Formula; Space group; System; Method; Density of electronic states g(E) within roughly 0.4 eV on either side of the Fermi level [states/eV per atom]
hexagonal Ta3ZnC2; P63/mmc; -; DFT (r2SCAN); 0.366
monoclinic Ti5NbCo6; C2/m; point defect Ir(Co) (next to 5 Co, 2 Nb and 6 Ti), site fraction 1/12; DFT (r2SCAN); 0.796